Computed values

bond-scission step CH<sub>3</sub>C(O)<sub>2</sub>CHC(CH<sub>3</sub>)O(a) → acac(a) + O(a) on the Mo(111) slab, acac: acetylacetonate by rev-vdW-DF2 (remark: this method missed its lab check) => forward activation barrier from the adsorbed reactant 0.41 eV
the reaction CH3CH(CH3)CH(CH3)CH3* → CH3CH(CH3)C(CH3)CH3* + H* on Ru(10-15) by RPBE//rev-vdW-DF2 (remark: the reactant is unbound in this method, so this means little) => forward activation barrier from the adsorbed reactant 0.80 eV